Simulation summary

Q: What does LDA (Quantum ESPRESSO, on a learned potential's structure) give for a Σ17(410) grain boundary in Cu with C in hole 1 and C in hole 2 and C in hole 3 and C for its roomy atom?
A: The GB segregation energy E_seg per defect is -1.21 eV and the boundary energy γ is -1.93 J/m².

Task: estimate the PET-MAD (a learned potential) result for a Σ9(221) grain boundary in Cu with S in hole 1.
Answer: GB segregation energy E_seg per defect -0.0872 eV and excess volume ΔV/A 0.979 Å